{"compound": "Hf2Zr2GaSi", "space_group": "C2, monoclinic", "method": "r2SCAN", "E_form [eV per atom]": -0.65}
{"compound": "Ru2SbAsS2", "space_group": "P21", "method": "WC", "remark": "doubtful: it includes the strain energy of another functional's geometry", "E_form [eV per atom]": -0.52}